DFT results

Within PBEsol, a strontium dopant on a lanthanum site in tetragonal calcium lanthanum cobalt germanide CaLaCo4Ge4 in P4/mmm, tetragonal (1 in every 4 substituted) is found to have a mean density of states in a window of roughly ±0.4 eV centred on E_F of 0.672 states/eV per atom.
A neutral carbon monovacancy in tetragonal LaV2Si2C in P4/mmm, tetragonal (24-site supercell) was studied in MS1, where its mean density of states in a window of roughly ±0.4 eV centred on E_F equals 0.624 states/eV per atom.
Within PBEsol, a cadmium dopant on a gallium site in trigonal GaBAs2 in P3m1, trigonal (1 in every 9 substituted) (remark: doubtful) is found to have a substitution energy of 0.95 eV.
Within PET-OMAD-S (machine-learned potential), the triclinic cesium indium bromide CsInBr3(010) surface in P-1, triclinic (film thickness 22.5 Å) is found to have a surface energy of 0.11 J m⁻².
A neutral oxygen monovacancy (site 4 of 7) in monoclinic H2Ti6O13 in C2/m, monoclinic (42-site supercell) was studied in r2SCAN, where its M_tot per cell equals 2 μ_B and its highest spin moment of any atom equals 0.520 μ_B.
A silicon dopant on an antimony site (site 4 of 4) in rhombohedral Ga3Al5As4Sb4 in R3m, rhombohedral (1 in every 12 substituted) was studied in r2SCAN, where its lattice parameter a equals 4.163 Å, its c equals 82.23 Å, its mean dopant-site bond length (CN = 4) equals 2.438 Å and its change in cell volume per atom equals -1.149 %.
Within LDA+U+SOC, a gadolinium dopant on a molybdenum site in molybdenite (moly disulfide) in P63/mmc, hexagonal (1 in every 8 substituted) (remark: doubtful) is found to have a M_tot per cell of 8.99 μ_B, a highest spin moment of any atom of 6.929 μ_B and a maximum absolute m_orb over all atomic sites of 0.056 μ_B.
orthorhombic intermetallic In9GaPb2 in Pmmm, orthorhombic was studied in mBEEF (remark: doubtful: the k-mesh, or the interpolation on it, may be too coarse), where its mean density of states in a window of roughly ±0.4 eV centred on E_F equals 0.383 states/eV per atom.
Within PET-OMat-S (machine-learned potential), the tetragonal intermetallic HfTa4Ir5(110) surface in P4/mmm, tetragonal (film thickness 4.1 Å) is found to have a surface energy of 2.46 J m⁻².
the monoclinic intermetallic Ti2CoIn(100) surface in C2/m, monoclinic (film thickness 12.3 Å) was studied in HSE06 (remark: doubtful: it includes the strain energy of another functional's geometry), where its surface energy equals 1.74 J m⁻².
The (100) surface of orthorhombic CoGe (cobalt monogermanide) in Pnma, orthorhombic (film thickness 10.7 Å) was studied in r2SCAN, where its spin polarization near the Fermi level equals -31.18 % and its highest spin moment of any atom equals 1.686 μ_B.
A sheet of ZrTiSe2Te2 in P2/m (2 layers) was studied in r2SCAN+SOC, where its mean density of states in a window of roughly ±0.2 eV centred on E_F equals 0.229 states/eV per atom.
Within PBEsol, tetragonal intermetallic Mg4Rh3Cu in I4/mmm, tetragonal (remark: without LO-TO splitting) is found to have an ω_max(Γ) of 339 1/cm.
A neutral aluminum monovacancy (site 1 of 2) in orthorhombic scandium indium aluminum nitride ScInAl2N4 in Pmm2, orthorhombic (32-site supercell) was studied in HSE06, where its calculated widest gap in the density of states around E_F equals 2.215 eV and its calculated HOMO-LUMO gap equals 0.000 eV.
Within SCAN+rVV10, an arsenic dopant on a sulfur site (site 3 of 3) in orthorhombic Gd2S3 (gadolinium(III) sulfide) in Pnma, orthorhombic (1 in every 24 substituted) (remark: doubtful: it includes the strain energy of another functional's geometry) is found to have a substitution energy of 3.01 eV.
A neutral titanium monovacancy (site 2 of 2) in monoclinic zirconium titanium niobium nitride ZrTi4NbN6 in P2/m, monoclinic (24-site supercell) was studied in PBEsol+DMFT, where its largest lasting magnetic moment of any d shell in the paramagnetic regime equals 0.090 μ_B and its max. d-shell μ_inst equals 1.590 μ_B.
Within r2SCAN, Ru substituting for Mg in MgSiO3 post-perovskite in Cmcm (1 in 12) is found to have a substitution energy of 6.79 eV.
A tungsten dopant on a titanium site in layered perovskite distrontium titanate (1 in every 9 substituted) was studied in WC (remark: doubtful: it includes the strain energy of another functional's geometry), where its substitution energy equals 3.76 eV.
A lead dopant on a magnesium site (13-fold site) in hexagonal intermetallic Mg2Ga in P-62m, hexagonal (1 in every 18 substituted) was studied in AM05 (remark: doubtful), where its mean density of states in a window of roughly ±0.4 eV centred on E_F equals 0.354 states/eV per atom.
tetragonal ruthenium iridium silicide Ru2IrSi3 in P4/mmm, tetragonal was studied in r2SCAN, where its lattice parameter a equals 2.957 Å and its c equals 8.698 Å.
tetragonal iron aluminum germanide FeAlGe in P4/nmm, tetragonal was studied in AM05 (remark: doubtful: it includes the strain energy of another functional's geometry), where its ΔE_f equals -0.26 eV per atom.
hexagonal intermetallic Mg2CuAl in P63/mmc, hexagonal was studied in PET-OMat-S (machine-learned potential), where its bulk elastic modulus equals 66 GPa.
The (010) surface of Au3O4 in P21/c (13.6 Å film) was studied in LDA, where its work function Φ equals 6.83 eV.
Within PET-OMAD-S (machine-learned potential), rhombohedral zirconium aluminum nitride Zr6AlN in R-3, rhombohedral is found to have a ΔE_f of -0.60 eV per atom.